Calculated properties

When Tl₂SeBr₆ (space group Fm3̄m) is calculated with HSE06@PBE, the calculated band gap is 2.40 eV.
We ran DFT (PBE) on AlInGa₂O₆ (space group R3) (same cell size and shape as ScInGa₂O₆) and found that its calculated band gap is 2.07 eV.
We ran vdW-DF-cx on AlIn₂GaO₆ (space group R3) and found that its calculated band gap is 1.87 eV.
When Ta₂SiS₂ (space group R3̄m) is calculated with DFT (PBE), the calculated band gap is 0.00 eV.
When Cd₃SiO₅ (space group P4/nmm) is calculated with DFT (PBE), the calculated band gap is 0.95 eV.
We ran PBE+D3 on LiCu (space group R3̄m) (same cell size and shape as LiZn) and found that its calculated band gap is 0.00 eV.
When SnSiC₂ (space group P4̄m2) (-0.5% (100) biaxial strain) is calculated with DFT-LDA, the calculated band gap is 1.09 eV.
We ran AM05 on Ti₃PtPd₂Ge₃ (space group Amm2) and found that its calculated band gap is 0.00 eV.
We ran r2SCAN meta-GGA on HfO₂ (space group P4₂/nmc) (8 GPa) and found that its calculated band gap is 5.18 eV. When HfO2 (phase not stated) at ambient pressure is measured, the band gap is 6.0 eV.
When MgCdAl₄O₈ (space group F4̄3m) (+3% (001) biaxial strain) is calculated with DFT (PBE), the calculated band gap is 3.24 eV.
We ran DFT (PBE) on AgAlAs₂P₂ (space group C2) (1.5 GPa) and found that its calculated band gap is 0.91 eV.
When baddeleyite (ZrO₂) is calculated with HSE06 hybrid DFT, the calculated band gap is 5.19 eV. As measured, it has a band gap of 5.83 eV (monoclinic, direct).
When zinc-blende AlAs is calculated with HSE06@PBE, the calculated band gap is 2.09 eV. Measurements on it find a band gap of 2.2 eV (0 K).
We ran HSE06@PBE on hexagonal GaS (under biaxial strain of +1.6% in the (0001) plane, other dimensions fixed) and found that its calculated band gap is 2.17 eV. As measured, unstrained GaS (P63/mmc) has a band gap of 2.5 eV.
When Zr2N (space group P42/mnm) (+1.2% uniaxial strain along [001]) is calculated with r2SCAN meta-GGA, the calculated band gap is 0.00 eV.
We ran PBE0 on HgZn₄S₅ (space group R3m) and found that its calculated band gap is 2.52 eV.